First-principles data

## hexagonal CePt<sub>4</sub>Al<sub>4</sub> (space group P6<sub>3</sub>/mmc)
r2SCAN results
formation energy from the elements: -1.1 eV per atom

## triclinic NbNS<sub>4</sub> (space group P-1)
r²SCAN+rVV10 results
formation energy from the elements: -0.6 eV per atom

## cubic Fe<sub>2</sub>CoIr (space group Fm-3m)
r2SCAN results
formation energy from the elements: -0.2 eV per atom

## hexagonal lutetium oxyselenide (Lu<sub>2</sub>O<sub>2</sub>Se) (space group P6<sub>3</sub>/mmc)
r2SCAN results
formation energy from the elements: -3.4 eV per atom

## cubic ordered Cs<sub>0.5</sub>Rb<sub>0.5</sub>TcCl<sub>3</sub> (space group Fm-3m)
r²SCAN+rVV10 results
formation energy from the elements: -1.3 eV per atom

## monoclinic Ba<sub>6</sub>Dy<sub>3</sub>GaO<sub>12</sub> (space group P2/c)
HSE06 results
formation energy from the elements: -2.9 eV per atom

## rhombohedral CaTi(BO<sub>3</sub>)<sub>2</sub> (space group R-3)
r2SCAN results
formation energy from the elements: -3.0 eV per atom

## CuMnF4 (space group Pmc21)
r²SCAN+U results
formation energy from the elements: -2.3 eV per atom

## triclinic Tm<sub>4</sub>Nb<sub>2</sub>O<sub>11</sub> (space group P-1)
PBE results
formation energy from the elements: -3.3 eV per atom

## wurtzite cobaltous oxide
r²SCAN+U+rVV10 results
formation energy from the elements: -1.2 eV per atom
experiment: CoO (cubic, Fm-3m): formation enthalpy -239.3 kJ/mol (298 K)

## tetragonal Mn<sub>2</sub>Ni<sub>2</sub>Be (space group I4/mmm)
r²SCAN+rVV10 results
formation energy from the elements: -0.3 eV per atom

## Eu2GdTaO6 (space group P21/c)
PBE results
formation energy from the elements: -3.1 eV per atom